First-principles data

- (3NH2 + NH3)/AlN(0001) with one adsorbate on each top-layer Al, surface N atom (bonded to 2 H and Al, and to Ga of the adsorbate; accepting 2 H bonds from N, donating 2 H bonds to N; 0.1 Å above the adsorbate-free surface's top heavy atom) beside intact adsorbed GaMe3, areal coverage of 1.00 per square nanometer: r²SCAN ΔSCF on r²SCAN+rVV10 geometries (remark: its lab check passed, but had no case like this; the slab has an unscreened polarization field) final-state contribution to the N 1s core-level shift relative to the substrate peak 0.53 eV